Computed values

C2 N4 Ta3 W3 in P3m1, no. 156, neutral missing C atom (next to 6 W), supercell of 48 atoms by r2SCAN meta-GGA -> DOS near EF (about ±0.4 eV) 0.198 states/eV per atom
Mg6PtIn2 in P31m, Co substituting for Pt, 1 in 6 by r2SCAN meta-GGA -> DOS near EF (about ±0.4 eV) 0.355 states/eV per atom
P2 S3 Sb1 Y6 in C2/m, no. 12 by HSE06 hybrid DFT -> E_form -2.0 eV atom⁻¹
Br3 K1 Sn1 in Cmcm, no. 63 by HSE06 hybrid DFT -> theoretical band gap 2.7 eV